DFT results

(110)-oriented LT-TiPtGe surface, 8.5 Å thick layer; PBE; work function 4.21 eV
HfNbCN [P3m1]; r²SCAN; density of states within about 0.4 eV of the Fermi level 0.171 states/eV per atom
InF3 (indium fluoride) [R-3c], (11-20) slab, 13.5 Å thick layer; PBEsol; surface energy 0.71 J/m²
(110)-oriented zinc-blende gallium nitride surface [F-43m], 7.9 Å thick layer; LDA; electron affinity 4.59 eV [measured: GaN (P63mc): electron affinity 4.1 eV]